Computed values

* RbPt2Se3 (R-3m): HSE06 high-frequency relative permittivity 7.86, refractive index 2.80, birefringence Δn 1.084, sub-bandgap reflectance 0.225, clamped-ion polarisability 26.1 Å³ per formula unit